Computed values

HSE06@PBE run on tetragonal Ca2HfO6Zr (space group I4/m, tetragonal), with the lattice vectors of Sr2HfZrO6 finished: calculated electronic band gap = 5.81 eV